DFT results

K2NaFeF6 (space group Fm-3m) | r2SCAN+U | theoretical density: 3.16 g/cm^3 | ΔE vs. competing phases: -37 meV atom⁻¹
Ba1 N2 (space group No. 152) | r²SCAN | theoretical density: 4.93 g/cm^3 | crystal binding energy relative to isolated atoms: 4.54 eV atom⁻¹ | density of states at the Fermi level: 0.22 per eV per atom
As2 Ni1 (space group No. 15) | r2SCAN+rVV10 | theoretical density: 6.65 g/cm^3 | ΔE vs. competing phases: 112 meV atom⁻¹ | crystal binding energy relative to isolated atoms: 3.87 eV atom⁻¹ [experiment: As2 Ni1 (rammelsbergite, Pnnm): density = 7.1 g/cm³]
Ge1 K1 Te1 (space group No. 63) | r²SCAN | theoretical density: 3.54 g/cm^3 | ΔE vs. competing phases: 260 meV atom⁻¹ | crystal binding energy relative to isolated atoms: 2.82 eV atom⁻¹ | density of states at the Fermi level: 0.39 per eV per atom
Br2 Pd2 S1 (space group No. 141) | r2SCAN+rVV10 | theoretical density: 4.70 g/cm^3 | ΔE vs. competing phases: 62 meV atom⁻¹ | crystal binding energy relative to isolated atoms: 3.35 eV atom⁻¹
LiNiGa2 (space group Fm-3m) | r²SCAN | theoretical density: 6.84 g/cm^3 | ΔE vs. competing phases: 16 meV atom⁻¹ | crystal binding energy relative to isolated atoms: 3.36 eV atom⁻¹ | density of states at the Fermi level: 0.23 per eV per atom
Dy3Pt4Ga4 (space group Immm) | r²SCAN | theoretical density: 12.54 g/cm^3 | ΔE vs. competing phases: 88 meV atom⁻¹ | density of states at the Fermi level: 0.51 per eV per atom
Al5 B4 Mo4 Ni3 (space group No. 25) | r²SCAN | theoretical density: 6.64 g/cm^3 | ΔE vs. competing phases: 57 meV atom⁻¹ | crystal binding energy relative to isolated atoms: 5.47 eV atom⁻¹ | density of states at the Fermi level: 0.32 per eV per atom
PdTe5 (space group P-3m1) | r²SCAN | theoretical density: 7.19 g/cm^3 | ΔE vs. competing phases: 67 meV atom⁻¹ | crystal binding energy relative to isolated atoms: 2.68 eV atom⁻¹ | density of states at the Fermi level: 0.39 per eV per atom
SrRh3B2 (space group P6/mmm) | r²SCAN | theoretical density: 8.58 g/cm^3 | ΔE vs. competing phases: -1 meV atom⁻¹ | crystal binding energy relative to isolated atoms: 5.67 eV atom⁻¹ | density of states at the Fermi level: 0.20 per eV per atom
C1 N1 Ta3 (space group No. 156) | r²SCAN | theoretical density: 15.03 g/cm^3 | ΔE vs. competing phases: 131 meV atom⁻¹ | crystal binding energy relative to isolated atoms: 8.09 eV atom⁻¹ | density of states at the Fermi level: 0.14 per eV per atom
Be1 Sb2 Si1 (space group No. 115) | r²SCAN | theoretical density: 4.75 g/cm^3 | ΔE vs. competing phases: 42 meV atom⁻¹ | crystal binding energy relative to isolated atoms: 3.35 eV atom⁻¹
Au1 Cl4 Cs2 (space group No. 2) | rev-vdW-DF2 | theoretical density: 4.37 g/cm^3 | ΔE vs. competing phases: 69 meV atom⁻¹ | density of states at the Fermi level: 0.07 per eV per atom
As1 O8 P1 Sb2 (space group No. 2) | r²SCAN | theoretical density: 4.50 g/cm^3 | ΔE vs. competing phases: 15 meV atom⁻¹ | crystal binding energy relative to isolated atoms: 4.53 eV atom⁻¹
O5 Te1 W1 (space group No. 4) | r2SCAN+rVV10 | theoretical density: 6.35 g/cm^3 | ΔE vs. competing phases: 24 meV atom⁻¹ | crystal binding energy relative to isolated atoms: 5.38 eV atom⁻¹
Ge1 H1 La1 Sc1 (space group No. 139) | PBEsol | theoretical density: 5.60 g/cm^3 | density of states at the Fermi level: 0.41 per eV per atom